{"formula": "orthorhombic IrRuSi2", "sg": "Pmn2_1", "xc": "MACE-MPA-0 (machine-learned potential)", "energy of formation [eV/atom]": -0.68}
{"formula": "rutile hafnium oxide", "xc": "LAK", "remark": "doubtful: it includes the strain energy of another functional's geometry", "energy of formation [eV/atom]": -3.94, "measured": "HfO2 (phase not stated): formation enthalpy -273.6 kcal/mol (298.15 K, combustion calorimetry)"}
{"formula": "monoclinic Ag6Cl2STe", "sg": "C2", "xc": "PET-OMat-S (machine-learned potential)", "energy of formation [eV/atom]": -0.26}
{"formula": "rhombohedral ordered IrGe0.25Si0.75", "sg": "R3", "xc": "vdW-DF-cx", "remark": "doubtful: it includes the strain energy of another functional's geometry", "energy of formation [eV/atom]": -0.49}
{"formula": "tetragonal BaO6PbZr2", "sg": "P4/mmm", "xc": "PBEsol", "energy of formation [eV/atom]": -2.96}
{"formula": "tetragonal barium aluminum niobate", "sg": "P4/mmm", "xc": "LDA", "remark": "doubtful: it includes the strain energy of another functional's geometry", "energy of formation [eV/atom]": -3.44}
{"formula": "Mn2Al2PbSi", "sg": "P4mm", "xc": "MS2", "remark": "doubtful: it includes the strain energy of another functional's geometry", "energy of formation [eV/atom]": 0.03}
{"formula": "InAlPSb", "sg": "Pmm2", "xc": "PBE", "energy of formation [eV/atom]": -0.21}
{"formula": "tetragonal Hf2NbO8Ti", "sg": "P-4m2", "xc": "PBEsol", "energy of formation [eV/atom]": -3.19}
{"formula": "In6P3As2Sb", "sg": "P1", "xc": "r2SCAN+D3(BJ)", "remark": "doubtful: it includes the strain energy of another functional's geometry", "energy of formation [eV/atom]": -0.31}
{"formula": "rhombohedral AsIn4NP2", "sg": "R3m", "xc": "r²SCAN", "remark": "doubtful: it includes the strain energy of another functional's geometry", "energy of formation [eV/atom]": -0.16}
{"formula": "Au4Ga7Al", "sg": "Amm2", "xc": "WC", "energy of formation [eV/atom]": -0.24}
{"formula": "monoclinic As8OsRu3", "sg": "C2/m", "xc": "PBE", "remark": "doubtful: it includes the strain energy of another functional's geometry", "energy of formation [eV/atom]": -0.31}
{"formula": "monoclinic RuS2SeTi2", "sg": "C2", "xc": "r²SCAN", "remark": "doubtful: it includes the strain energy of another functional's geometry", "energy of formation [eV/atom]": -0.96}
{"formula": "monoclinic O6Si2Zr", "sg": "C2", "xc": "SevenNet-l3i5 (machine-learned potential)", "energy of formation [eV/atom]": -2.90}
{"formula": "trigonal S2SeSn2Te", "sg": "P3m1", "xc": "PBE+D3(BJ)", "energy of formation [eV/atom]": -0.17}
{"formula": "trigonal LaLuO6Y2", "sg": "P3m1", "xc": "PBEsol", "remark": "doubtful", "energy of formation [eV/atom]": -3.61}
{"formula": "Ti7NiSi8", "sg": "Pm", "xc": "r²SCAN", "energy of formation [eV/atom]": -0.66}
{"formula": "monoclinic Al5AsN2Sb2", "sg": "C2", "xc": "PBEsol", "energy of formation [eV/atom]": -0.47}
{"formula": "monoclinic AsPSe3", "sg": "C2/m", "xc": "PET-OMAD-S+D3(BJ) (machine-learned potential)", "energy of formation [eV/atom]": -0.08}
{"formula": "monoclinic PtSe4Ti", "sg": "P2/m", "xc": "MACE-MPA-0 (machine-learned potential)", "remark": "doubtful: it includes the strain energy of another functional's geometry", "energy of formation [eV/atom]": -0.63}
{"formula": "monoclinic AlN4Sc2Y", "sg": "Cm", "xc": "LDA", "remark": "doubtful: it includes the strain energy of another functional's geometry", "energy of formation [eV/atom]": -2.16}
{"formula": "monoclinic As2Cu2S3Se2Te", "sg": "Cm", "xc": "PBE", "energy of formation [eV/atom]": -0.01}
{"formula": "monoclinic AlGaLu2O6", "sg": "Cm", "xc": "MACE-MPA-0 (machine-learned potential)", "energy of formation [eV/atom]": -3.21}